{"formula": "gaseous SiCl3(OAc)", "case": "name: (acetato)trichlorosilane", "xc": "ωB97M-V without VV10//ωB97X-D3(BJ)", "remark": "not checked against measurements", "mean static electronic polarizability [Å³]": 13.7}